DFT results

Compound	Space group	Case	Theory	Density of states within about 0.2 eV of the Fermi level [states/eV per atom]
Pd₂In₃	#164	biaxial ε∥ = -2.4%, (0001) plane	WC+SOC	0.280
Sc₄Ag₂MgAl	#166	-	HSE	0.467